| Compound | Symmetry | Case | Method | Calculated energy band gap [eV] |
|---|---|---|---|---|
| Ca3AlO | Pm-3m | uniaxial strain ∥ [110]: +1%, transverse dimensions constant | AM05 | 0.00 |